Simulation summary

r²SCAN+rVV10 with HSE06 band edges gives B in an interstitial position in BiSbTe₃ in P2/m (chemically ordered alloy, growth conditions giving the lowest formation energy, Δμ(B) = 0 eV with respect to elemental B) (remark: an unsure finite-size correction; a lower state may be missing; not checked against measurements) a ΔE_f(q = +3) with the Fermi energy at the VBM of 1.35 eV, a ΔE_f(q = +2) with the Fermi energy at the VBM of 1.64 eV, a ΔE_f(q = +1) with the Fermi energy at the VBM of 1.86 eV, a ΔE_f(q = -1) with the Fermi energy at the VBM of 3.34 eV and an E_form (E_F at midgap) of 2.17 eV.
r²SCAN+rVV10 predicts that polar orthorhombic (Pca21) ZrO2 with La on 3.12% of the cation sites and V on 3.12% of the cation sites (stress-free, one quasi-random Zr30LaVO64 cell, uniform polarization reversal with oxygen crossing the cation planes, through Pbcm) (remark: this method missed its lab check; real films switch at far lower fields) has an intrinsic switching field from the maximum slope of the energy path, forward of 12.1 MV/cm and an ideal coercive field from the steepest point of the switching energy profile, backward of 10.9 MV/cm.
rev-vdW-DF2 predicts that solid Sc(thd)3 (molecular crystal, space group C2/c, 4 formula units per primitive cell, an ordered model of a disordered crystal) (remark: this method missed its lab check on differences between like compounds) has a zero-point energy difference (gas − solid) of -2.0 kJ/mol.
TASK on r²SCAN geometries gives heavily Al-doped GaN (P6₃mc) at a doping level of 6.1×10²⁰ cm⁻³ (1.39% of Ga replaced) (periodic dopants in charge state q = 0, undoped lattice parameters from r2SCAN, w/o SOC) (remark: not checked against measurements) a calculated bandgap of the undoped material of 2.982 eV and a calculated gap between occupied and unoccupied bands of the doped supercell at the sampled k-points of 3.006 eV.
r²SCAN+rVV10 gives a wurtzite-phase GaN(0001) capacitor with NiO₂-terminated LaNiO₃(001) top and bottom electrodes shorted together (8 cation planes thick, cubic perovskite LaNiO3 strained to fit the film, single domain, at the interface that the polarization points away from) (remark: not checked against measurements; an electrode reconstructed; an interface reacted) an areal density of N-N bonds of 2.3 per nm², a shortest length of N-N bonds of 1.10 Å and a mean length of N-N bonds of 1.10 Å.
PBEsol ΔSCF on r²SCAN geometries predicts that Sc on Si's site next to interstitial F in 4H-SiC in P63mc (4H polytype, charge -2, on the Si site with 4 C at 1.88 to 1.89 Å, atom: F with 3 Si at 1.90 to 2.06 Å, 1 Sc at 2.21 Å and 6 C at 2.25 to 2.42 Å, part of the defect) (remark: such values missed their lab check, which had only other elements) has a F 1s core-level binding energy shift relative to substitutional F on the C site in charge state +1 of -3.03 eV.
HSE06 ΔSCF gives a Si atom (bonded to 4 O at 1.59 to 1.68 Å; 2.8 Å from the defect's centre; 3.6 Å into the amorphous SiO2 from the interface) at an O vacancy (charge +2; 2.9 Å into the amorphous SiO2 from the interface) in a stack of amorphous SiO2 on amorphous InGaZnO4 (model 2) (remark: atoms' shifts narrowly missed their lab check; one small model of the interface; includes a wider rearrangement of the stack; atoms move off their sites; the frozen core made Si's shifts 12% too large in test molecules) a silicon 2p binding energy minus its average over the interior of the amorphous SiO₂ lacking the defect of 1.04 eV.
RPBE//rev-vdW-DF2 gives H₂O* + O* → 2 OH* on the Al-terminated NiAl(100) surface (remark: not checked against measurements) a reaction energy for separately adsorbed reactants and products of -1.03 eV.